Calculations on α-Cu(H$_2$PO$_2$)$_2$ with r2SCAN+rVV10 yield a hole mass (along b) of 4.3 m_e, a hole mass (at 2° from c) of 5.9 m_e and a hole mass (at 2° from the normal to the bc plane) of 33 m_e. With r2SCAN+rVV10, we obtain for GeP$_2$ (Pbam) a hole mass (along a) of 0.45 m_e, a hole mass (along b) of 0.75 m_e and a hole mass (along c) of 0.80 m_e. With r2SCAN+rVV10, we obtain for CsKHgBr4 (P21/m) a hole mass (along b) of 0.42 m_e, a hole mass (at 8° from c) of 22 m_e and a hole mass (at 8° from the normal to the bc plane) of 46 m_e. With r2SCAN meta-GGA, we obtain for FrTl(SO$_4$)$_2$ (R-3) a hole mass (in the ab plane) of 5.7 m_e and a hole mass (along c) of 6.2 m_e. Calculations on TiVO$_4$ (Cmmm) with r2SCAN+U yield a hole mass (along c) of 1.3 m_e and a hole mass (along b) of 3.6 m_e. Calculations on Mn2TiS6 (P-3m1) with r2SCAN+rVV10 yield a hole mass (in the ab plane) of 1.6 m_e and a hole mass (along c) of 0.43 m_e. Calculations on MgV4O9 (P4/n) with r2SCAN+U yield a hole mass (in the ab plane) of 18 m_e and a hole mass (along c) of 42 m_e. Calculations on NaGaCl$_3$ (P2$_1$/c) with r2SCAN+rVV10 yield a hole mass (at 25° from the normal to the bc plane) of 1.9 m_e, a hole mass (along b) of 3.3 m_e and a hole mass (at 2° from [10−1]) of 6.1 m_e. With r2SCAN+rVV10, we obtain for C$_{12}$H$_{14}$MoO$_3$Si (P-1) a hole mass (at 9° from the normal to the ac plane) of 24 m_e. With r2SCAN meta-GGA, we obtain for Pr2ZrS5 (Pnma) a hole mass (along c) of 0.47 m_e, a hole mass (along b) of 0.67 m_e and a hole mass (along a) of 1.1 m_e. Calculations on ZnMnF5 (C2/c) with r2SCAN+U yield a hole mass (at 2° from c) of 8.7 m_e and a hole mass (along b) of 9.5 m_e. With r2SCAN meta-GGA, we obtain for KY(SeO$_3$)$_2$ (Pnma) a hole mass (along a) of 1.4 m_e, a hole mass (along c) of 2.9 m_e and a hole mass (along b) of 8.0 m_e. Calculations on FrK5Br6 (C2/m) with r2SCAN+rVV10 yield a hole mass (at 2° from [101]) of 3.2 m_e, a hole mass (along b) of 4.7 m_e and a hole mass (at 2° from [10−1]) of 10 m_e. With r2SCAN meta-GGA, we obtain for Rb$_2$Ga$_2$O(PO$_4$)$_2$ (P-1) a hole mass (at 10° from a) of 5.9 m_e, a hole mass (at 11° from the normal to the ac plane) of 11 m_e and a hole mass (at 14° from c) of 16 m_e. With r2SCAN+U, we obtain for Ba2NdMoO6 (C2/m) a hole mass (at 15° from c) of 3.1 m_e, a hole mass (along b) of 3.2 m_e and a hole mass (at 15° from the normal to the bc plane) of 15 m_e. Calculations on ZnF$_2$·4H$_2$O (Pca2$_1$) with r2SCAN+rVV10 yield a hole mass (along b) of 2.9 m_e, a hole mass (along c) of 20 m_e and a hole mass (along a) of 32 m_e.